According to r²SCAN ΔSCF on r²SCAN+rVV10 geometries, a surface Ti atom (bonded to 3 O and 3 N; 1.1 Å below the surface's top heavy atom; one of 12 alike) of TiN(111) slab capped by a complete O plane in place of the next N plane, with one O–H bond per three capping O atoms (remark: its lab check passed, but had no case like this; an idealized termination; its calibration, in a metal, may not carry over) has an EB(Ti 2p3/2) (EF = 0, calibrated to one experimental line) of 455.04 eV.